DFT results

We ran rev-vdW-DF2 on RuCl4 adsorbed on the Ru(0001) surface precovered with 5.9 × 10^14 CH3/cm² (1.02 nm² cell) and found that its net atoms-in-molecules (AIM) charge of the adsorbate is -0.99 e, its ΔΦ (after minus before adsorption) is 1.61 eV and its maximum harmonic vibrational wavenumber of the adsorbate is 376 cm⁻¹.
We ran r2SCAN+rVV10 on clean monoclinic HfO2(-111) substrate after GeCl4 adsorption (coverage 0.76 per nm², intact) (remark: at best metastable, as a reacted form is lower in r2SCAN+rVV10) and found that its net QTAIM charge of the adsorbate is -0.16 e and its shift in the local vacuum level above the surface upon adsorption is 0.47 eV.
When CH2C(CH)NH adsorbed on Al/Cu-terminated θ-CuAl2(101) is calculated with rev-vdW-DF2 (remark: a pose that displaces a surface atom is lower), the net atoms-in-molecules (AIM) charge of the adsorbate is -1.84 e, the ΔΦ (after minus before adsorption) at one adsorbate per 1.41 nm² is -0.21 eV and the maximum harmonic vibrational wavenumber of the adsorbate is 3395 cm⁻¹.
We ran rev-vdW-DF2 on AlCl3* on Al3Ti(110) (Al-terminated) with 15.0 F per nm² pre-adsorbed (1.4 nm² cell) (remark: the surface itself rearranges; the layer rearranges into a lower form than its reference; an adsorbed state may be short-lived; may include a further rebuilding of the surface) and found that its net atoms-in-molecules (AIM) charge of the adsorbate is 0.02 e, its ΔΦ (after minus before adsorption) is 1.17 eV and its maximum harmonic vibrational wavenumber of the adsorbate is 554 cm⁻¹.
When Al(CH3)2 on Al-terminated RuAl(100) with a preadsorbed CO density of 11.2 × 10¹⁴ cm⁻² (1.07 nm² cell) is calculated with rev-vdW-DF2 (remark: the layer rearranges into a higher form than its reference, and a lower one may exist; an adsorbed state may be short-lived), the net atoms-in-molecules (AIM) charge of the adsorbate is 0.90 e, the ΔΦ (after minus before adsorption) is -0.02 eV and the maximum harmonic vibrational wavenumber of the adsorbate is 3117 cm⁻¹.
When MoF6 precursor or reactant on an unpassivated β-Si3N4(0001) surface (coverage 0.67 per nm², intact) is calculated with r2SCAN+rVV10 (remark: partly dissociated, with a bond stretched by over 18%; the gap nearly closes, so it's sensitive to the cell and method; the surface is metastable, as it has a lower form; at best metastable, as a reacted form is lower in r2SCAN+rVV10), the net QTAIM charge of the adsorbate is -0.70 e, the shift in the local vacuum level above the surface upon adsorption is 0.35 eV and the absolute Hirshfeld spin moment of the adsorbate is 0.74 μ_B.
We ran r2SCAN+rVV10 on ZnEt2 adsorbed on InP(100)-(2×2), ending in P dimers with one H each (coverage 0.72 per nm², intact) and found that its net QTAIM charge of the adsorbate is -0.04 e and its shift in the local vacuum level above the surface upon adsorption is -0.11 eV.
We ran rev-vdW-DF2 on SiH2Cl2 on silicon-terminated tetragonal WSi2(112) with a pre-existing CO coverage of 9.6 per nm² (1.24 nm² cell) (remark: the surface itself rearranges; the layer rearranges into a lower form than its reference; the layer has a lower arrangement that the search missed; the search may have missed a lower arrangement of the layer; may include a further rebuilding of the surface; the layer is metastable) and found that its net atoms-in-molecules (AIM) charge of the adsorbate is 0.03 e, its ΔΦ (after minus before adsorption) is -0.28 eV and its maximum harmonic vibrational wavenumber of the adsorbate is 2222 cm⁻¹.
We ran rev-vdW-DF2 on SiH2Cl* on Si-terminated NbSi2(10-12) precovered with 13.7 Si*/nm² (1.53 nm² cell) (remark: the surface itself rearranges; the layer has a lower arrangement that the search missed) and found that its net atoms-in-molecules (AIM) charge of the adsorbate is -0.09 e, its ΔΦ (after minus before adsorption) is 0.18 eV and its maximum harmonic vibrational wavenumber of the adsorbate is 2156 cm⁻¹.
We ran rev-vdW-DF2 on atomic H adsorbed on Ru/Si-terminated CsCl-type RuSi(110) precovered with 14.4 F per nm² (0.97 nm² cell) (remark: the surface itself rearranges; the layer rearranges into a lower form than its reference; an adsorbed state may be short-lived; the layer has a lower arrangement that the search missed; the search may have missed a lower arrangement of the layer; may include a further rebuilding of the surface; the layer is metastable) and found that its net atoms-in-molecules (AIM) charge of the adsorbate is -0.16 e, its ΔΦ (after minus before adsorption) is -0.07 eV and its maximum harmonic vibrational wavenumber of the adsorbate is 1358 cm⁻¹.
When N2H4 adsorbed on the Mo(110) surface precovered with 1.1 × 10^14 C6H6/cm² (1.75 nm² cell) is calculated with rev-vdW-DF2, the net atoms-in-molecules (AIM) charge of the adsorbate is 0.00 e, the ΔΦ (after minus before adsorption) is -0.53 eV and the maximum harmonic vibrational wavenumber of the adsorbate is 3326 cm⁻¹.
We ran rev-vdW-DF2 on adsorbed HCOO on Ir(111) (cyclopentadienyl precoverage 1.9 nm⁻²) (1.61 nm² cell) (remark: the layer has a lower arrangement that the search missed) and found that its net atoms-in-molecules (AIM) charge of the adsorbate is -0.56 e, its ΔΦ (after minus before adsorption) is -0.07 eV and its maximum harmonic vibrational wavenumber of the adsorbate is 2929 cm⁻¹.
When Pt(MeCp)Me3 adsorbed on hydroxylated wurtzite ZnO(0001), with 5.6 bridging OH per nm² (coverage 0.92 per nm², intact) is calculated with r2SCAN+rVV10 (remark: partly dissociated, with a bond stretched by over 18%; the slab has an unscreened polarization field; a bond of the surface opens), the net QTAIM charge of the adsorbate is -0.07 e and the shift in the local vacuum level above the surface upon adsorption is 1.29 eV.
We ran r2SCAN+rVV10 on atomic N adsorbed on chlorinated α-Al2O3(0001), with 5.1 terminal Cl and 5.1 bridging OH per nm² (coverage 0.73 per nm²) (remark: at best metastable, as a reacted form is lower in r2SCAN+rVV10) and found that its net QTAIM charge of the adsorbate is -0.05 e, its shift in the local vacuum level above the surface upon adsorption is -0.08 eV and its absolute Hirshfeld spin moment of the adsorbate is 2.74 μ_B.
We ran rev-vdW-DF2 on Ni(iPr-dad)2 adsorbed on Al/Ni-terminated NiAl(110) precovered with 1.8 CH3CH(CH2)CH3 per nm² (1.64 nm² cell, iPr-dad: 1,4-diisopropyl-1,4-diazabutadiene) and found that its net atoms-in-molecules (AIM) charge of the adsorbate is 0.11 e, its ΔΦ (after minus before adsorption) is -0.66 eV and its maximum harmonic vibrational wavenumber of the adsorbate is 3097 cm⁻¹.
When Ti(CH3CH(CH3)O)4 adsorbed on Si-terminated C54-TiSi2(111) precovered with 7.7 CH3 per nm² (1.82 nm² cell) is calculated with rev-vdW-DF2 (remark: the surface itself rearranges; an adsorbed state may be short-lived), the net atoms-in-molecules (AIM) charge of the adsorbate is -0.02 e, the ΔΦ (after minus before adsorption) is -0.48 eV and the maximum harmonic vibrational wavenumber of the adsorbate is 3025 cm⁻¹.
When H2* on Al3Ta(110) (Al-terminated) with 2.9 I per nm² pre-adsorbed (1.4 nm² cell) is calculated with rev-vdW-DF2, the net atoms-in-molecules (AIM) charge of the adsorbate is -0.02 e, the ΔΦ (after minus before adsorption) is -0.01 eV and the maximum harmonic vibrational wavenumber of the adsorbate is 4268 cm⁻¹.
We ran r2SCAN+rVV10 on EtOH adsorbed on AlN(10-10), with one NH2 on each top Al and one H on each top N (coverage 1.08 per nm², intact) and found that its net QTAIM charge of the adsorbate is -0.07 e and its shift in the local vacuum level above the surface upon adsorption is -0.07 eV.
When Cu(hfac) adsorbed on Al/Cu-terminated η2-CuAl(001) (axes b < c < a) (hfac: hexafluoroacetylacetonate) is calculated with rev-vdW-DF2, the net atoms-in-molecules (AIM) charge of the adsorbate is -2.39 e, the ΔΦ (after minus before adsorption) at one adsorbate per 1.48 nm² is 0.70 eV and the maximum harmonic vibrational wavenumber of the adsorbate is 3097 cm⁻¹.
We ran rev-vdW-DF2 on the HfH(NH) adsorbate on the Hf/N-terminated HfN(100) facet and found that its net atoms-in-molecules (AIM) charge of the adsorbate is -0.58 e, its ΔΦ (after minus before adsorption) at one adsorbate per 1.03 nm² is 0.28 eV and its maximum harmonic vibrational wavenumber of the adsorbate is 3434 cm⁻¹.
When ZrCl4 adsorbate on Si–H-functionalized α-cristobalite SiO2(101) (Si–H: 4.9 nm⁻²) (coverage 0.61 per nm², intact) is calculated with r2SCAN+rVV10, the net QTAIM charge of the adsorbate is -0.01 e and the shift in the local vacuum level above the surface upon adsorption is 0.46 eV.
When SiHCl3 on NiSi(111) (Ni/Si termination) precovered by 1-dimethylamino-2-propoxide at 1.9 per nm² (1.54 nm² cell, dmap: 1-dimethylamino-2-propoxide) is calculated with rev-vdW-DF2 (remark: the layer has a lower arrangement that the search missed), the net atoms-in-molecules (AIM) charge of the adsorbate is -0.01 e, the ΔΦ (after minus before adsorption) is 0.28 eV and the maximum harmonic vibrational wavenumber of the adsorbate is 2221 cm⁻¹.